Crystal	Symmetry	Method	Result
triclinic V2O3F3	P1, no. 1	r²SCAN+U	calculated smallest direct band-gap energy Eg,dir 1.21 eV
Ba2V2F11	P32	r²SCAN+U shifted to the HSE06 gap	n(E ⊥ c) at 589 nm 1.46; refractive index along the c axis at 589 nm 1.31
Y2Ni4PdGa3	P-4m2	r2SCAN	Ga 4s electron count per atom (filled states) 1.3; mean energy of the filled gallium 4s states measured from the Fermi level -7.00 eV; Ga 4p electron count per atom (filled states) 2.4; mean energy of the filled gallium 4p states measured from the Fermi level -3.05 eV
triclinic magnesium manganese oxide (Mg2Mn3O7)	P-1, no. 2	r²SCAN+U shifted to the HSE06 gap	calculated onset energy in excess of the band gap Eg 0.16 eV; direct absorption onset at α = 10 μm⁻¹ 2.51 eV; direct optical absorption coefficient α at λ = 589 nm 0.00 per μm; maximum theoretical PV efficiency for a 0.5-micrometer-thick absorber (direct absorption only) 14.1 %
Ba2NpHfO6	C2/m	r2SCAN	E_above_hull 14 meV/atom; atomisation energy per atom 6.71 eV/atom; density 8.26 g cm⁻³; E_form (SOC) -3.529 eV/atom
SrPdAl11	C2/m	r2SCAN	imaginary part of the interband dielectric function at 0.5 eV 151; imaginary part of the interband dielectric function at 0.75 eV 104; imaginary part of the interband dielectric function at 1 eV 72; imaginary part of the interband dielectric function at 1.25 eV 58; imaginary part of the interband dielectric function at 1.5 eV 45; imaginary part of the interband dielectric function at 2 eV 29
monoclinic CuTa2P6O21	P21/c, no. 14	r²SCAN+U	magnetic polarization J 0.030 T
orthorhombic intermetallic LaBi2	Cmmm, no. 65	r²SCAN+rVV10	average interband contribution to Im(ε) in the 800–2500 nm range 30
hexagonal intermetallic ZrZn2	P63/mmc, no. 194	r2SCAN	NN Zn–Zn separation 2.48 Å; shortest Zr–Zn distance 2.85 Å
Ag3B5O9	P212121	r2SCAN	modulus of rigidity 47.3 GPa; modulus of elasticity in tension 119 GPa; Poisson's coefficient ν 0.26; density 4.96 g cm⁻³; bulk modulus under hydrostatic loading 78.9 GPa; Ranganathan–Ostoja-Starzewski anisotropy index 0.28
tetragonal intermetallic Sc2RuAu	P4/mmm, no. 123	r2SCAN	size of the Ru NMR quadrupolar coupling CQ 86.4 MHz; frequency of the uppermost Ru NQR line 25.9 MHz
orthorhombic intermetallic Ca2Rh2In	Immm, no. 71	r2SCAN	C_abs/V of a small sphere in water (400–700 nm) 18 μm²/μm³; C_abs/V of a small sphere in water (700–1350 nm) 6.4 μm²/μm³
tetragonal intermetallic PdAg2Au	P4/mmm, no. 123	r2SCAN	orbital-resolved DOS at EF for Pd 4d (eV⁻¹ per Pd atom) 0.20; orbital-resolved DOS at EF for Ag 4d (eV⁻¹ per Ag atom) 0.058; orbital-resolved DOS at EF for Au 5d (eV⁻¹ per Au atom) 0.081
tetragonal thallium aluminum selenide (TlAlSe2)	I4/mcm, no. 140	GW (G0W0 from r²SCAN)	calculated band-gap energy 1.55 eV
Ca2Ag9In	R-3m	r2SCAN	bare plasma frequency ωpl 4.89 eV; root-mean-square Fermi velocity 7.99 ×10⁵ m/s; product of resistivity and mean free path 17.3 ×10⁻¹⁶ Ω m²; smallest intraband plasma frequency 4.81 eV; plasma frequency along the direction where it is highest 5.04 eV; ρ0λ along the best axis 17.2 ×10⁻¹⁶ Ω m²
trigonal tungsten cobalt phosphide (WCoP8)	P-31c, no. 163	r2SCAN	total DOS at the Fermi energy calculated with SOC 0.35 per eV per atom; cohesive energy per atom with spin-orbit coupling (SOC) 4.22 eV/atom
orthorhombic intermetallic MoPt2	Immm, no. 71	r2SCAN	lightness (L*) 83; CIE 1976 a* coordinate 1; b* (CIELAB color) -3; CIELAB chroma 3
monoclinic lanthanum actinium phosphide (LaAc5P6)	C2/m, no. 12	HSE06	calculated band-gap energy 0.47 eV
CaFe2Br8	C2/m	r²SCAN+U+rVV10	maximum spin moment within an atomic sphere 3.86 μ_B
tetragonal intermetallic RuIr3Ga4	I4/mmm, no. 139	r2SCAN	total DOS at the Fermi energy calculated with SOC 0.18 per eV per atom
rhombohedral potassium strontium zinc hydride (K2SrZn2H8)	R-3m, no. 166	r2SCAN	shortest Zn–H distance 1.63 Å; shortest Sr–H distance 2.55 Å; shortest K–H distance 2.63 Å
RbLiMnSe2	I-4m2	r²SCAN+rVV10	maximum spin moment within an atomic sphere 4.18 μ_B
orthorhombic intermetallic LaAg2Ga	Amm2, no. 38	r2SCAN	Ga 4s electron count per atom (filled states) 1.2; mean energy of the filled gallium 4s states measured from the Fermi level -6.38 eV; Ga 4p electron count per atom (filled states) 2.4; mean energy of the filled gallium 4p states measured from the Fermi level -2.44 eV
orthorhombic In2Ca8SiN4	Ibam, no. 72	r²SCAN + spin-orbit coupling	spin splitting ΔEVB 0.00 meV; k-linear spin-splitting coefficient of the valence band 0.00 eV Å; conduction-band spin splitting 0.00 meV; coefficient α of the linear-in-k spin splitting in the conduction band 0.00 eV Å